YHf2TaO8 (I-4m2, no. 119) was studied in HSE06 hybrid DFT (remark: doubtful), where its electron effective mass equals 1.36 electron masses.
Mg3Cu2Ag3 (P-62m) was studied in SevenNet-0 (machine-learned potential), where its lowest optical phonon at the zone centre (negative if imaginary) equals 52.73 cm⁻¹.